Simulation summary

Q: What does DFT-r2SCAN give for Cd$_3$Cr$_9$TeS$_{15}$ in P1, No. 1?
A: The volume is 19.6 Å³ per atom.

Experiment gives KF (Fm-3m) a density of 2.5 g/cm³ (specific gravity) and a cohesive energy of 175.8 kcal/mol, or 3.812 eV per atom (experimental atomization energy per formula unit).
Q: What does DFT-r2SCAN give for potassium fluoride in Cmcm, No. 63 (spin polarisation off)?
A: The volumetric mass density is 2.77 g/cm3 and the cohesive energy per atom is 3.73 eV per atom.

Q: What does DFT-r2SCAN give for MgTa2O5 in C2/m?
A: The volumetric mass density is 9.33 g/cm3, the signed distance to the hull of all other phases (positive above) is 212 meV/atom, the cohesive energy per atom is 6.75 eV per atom and the density of states at the Fermi energy is 0.13 per eV per atom.

Task: estimate the DFT-r2SCAN result for palladium indium telluride (Pd$_{14}$InTe) in P4/mmm, No. 123.
Answer: E$_f$ -0.19 eV per atom

Task: estimate the r2SCAN+U+rVV10 result for tin vanadium fluoride (SnVF$_4$) in P2$_1$/c, No. 14.
Answer: E$_f$ -2.67 eV per atom

Q: What does r2SCAN+rVV10 give for ytterbium yttrium iodide (YbYI$_5$) in R3m, No. 160?
A: The volumetric mass density is 5.03 g/cm3, the signed distance to the hull of all other phases (positive above) is 259 meV/atom and the cohesive energy per atom is 3.39 eV per atom.

Task: estimate the DFT-r2SCAN result for chromium aluminum carbide (Cr$_3$AlC) in Pm$\bar{3}$m, No. 221.
Answer: maximum on-site magnetic moment 1.98 Bohr magnetons, μ_0M_s 1.33 T, Fermi-level spin polarization magnitude 24 % and energetic preference for ferromagnetism over the lowest-lying alternative ordering 6 meV per magnetic atom

Q: What does DFT-r2SCAN give for the Ba-Hf-Al compound BaHfAl in Pnma, No. 62?
A: The volume is 30.2 Å³ per atom.

Q: What does DFT-r2SCAN give for Ca$_3$TeSe$_2$ in P6$_3$/mmc, No. 194?
A: The volumetric mass density is 3.98 g/cm3, the signed distance to the hull of all other phases (positive above) is 26 meV/atom and the cohesive energy per atom is 4.43 eV per atom.

Q: What does DFT-r2SCAN give for Cr7N in P4/nmm?
A: The maximum on-site magnetic moment is 2.53 Bohr magnetons, the μ_0M_s is 0.00 T and the Fermi-level spin polarization magnitude is 0.00 %.

Task: estimate the DFT-r2SCAN result for the Ni-Pd-Cu compound Ni$_2$Pd$_4$Cu$_3$ in C2/m, No. 12.
Answer: maximum on-site magnetic moment 0.96 Bohr magnetons, μ_0M_s 0.23 T and Fermi-level spin polarization magnitude 63 %

Task: estimate the DFT-r2SCAN result for the V-Fe compound VFe in Pm$\bar{3}$m, No. 221.
Answer: volumetric mass density 7.01 g/cm3, cohesive energy per atom 4.72 eV per atom and density of states at the Fermi energy 0.814 per eV per atom

Task: estimate the DFT-r2SCAN result for magnesium chromium nitride (MgCrN$_2$) in R$\bar{3}$m, No. 166.
Answer: volume 9.2 Å³ per atom

Task: estimate the DFT-r2SCAN result for barium bismuth copper fluoride (BaBiCuF$_7$) in P1, No. 1.
Answer: volume 14.5 Å³ per atom

Q: What does DFT-r2SCAN give for the (101) surface plane of chromium manganese iron carbide (CrMnFeC) in Pna2$_1$, No. 33?
A: The surface energy per unit area is 2.17 J/m².

Q: What does DFT-r2SCAN give for calcium titanium oxide (Ca$_3$TiO$_5$) in P1, No. 1?
A: The volumetric mass density is 3.29 g/cm3, the signed distance to the hull of all other phases (positive above) is 142 meV/atom and the cohesive energy per atom is 6.00 eV per atom.